Calculated properties

We ran SevenNet-l3i5 (machine-learned potential) on SnTaNbO6 (space group Cm) and found that its min. optical phonon freq. at Γ (imag. as negative) is -73.30 1/cm. When La<sub>2</sub>Y<sub>2</sub>Sn<sub>2</sub>O (space group I4/mmm, tetragonal) is calculated with SevenNet-l3i5 (machine-learned potential), the min. optical phonon freq. at Γ (imag. as negative) is 47.51 1/cm.